Computed values

pyrite-type MgTe2 (space group Pa-3), gap: own, wavelength: 1550, thickness: 500 | r2SCAN with independent particles and HSEsol's gap, at 1550 nm | refractive index at 1550 nm, if that lies below the direct gap: 2.98 | birefringence at 1550 nm, if that lies below the direct gap: 0.000
BaSrZr2SeS5 (space group #26), gap: own, wavelength: 1550, thickness: 500 | r2SCAN with independent particles and r2SCANh's gap, at 1550 nm | refractive index at 1550 nm, if that lies below the direct gap: 2.84 | birefringence at 1550 nm, if that lies below the direct gap: 0.104
Nb3V3O8 (space group #11), gap: HSE06, wavelength: 1550, thickness: 500 | r2SCAN+U with independent particles and HSE06's gap, at 1550 nm | refractive index at 1550 nm, if that lies below the direct gap: 3.06 | birefringence at 1550 nm, if that lies below the direct gap: 0.971